DFT results

r2SCAN run on Sc3B5As8 in Pm finished: mean distance from the Sc site to its first shell of neighbours = 2.666 Å
PBE run on Sc3AlO6 in Cm, No. 8 finished: mean distance from the Sc site to its first shell of neighbours = 2.090 Å
PBEsol run on scandium aluminate in Cm, No. 8 finished: mean distance from the Sc site to its first shell of neighbours = 2.028 Å
PBE+D3(BJ) run on Sc2SSeTe in R3m, No. 160 (remark: doubtful: the result may have an error that comes from the set-up or the analysis) finished: mean distance from the Sc site to its first shell of neighbours = 2.693 Å
r2SCAN run on Sc2GaAlO6 in Cm, No. 8 (remark: doubtful: a label or description may not fit the structure that was computed) finished: mean distance from the Sc site to its first shell of neighbours = 2.077 Å
PBE+D3(BJ) run on Sc2SeTe2 in Cm, No. 8 finished: mean distance from the Sc site to its first shell of neighbours = 2.823 Å
PBEsol run on InSc3O6 in Cm, No. 8 finished: mean distance from the Sc site to its first shell of neighbours = 2.115 Å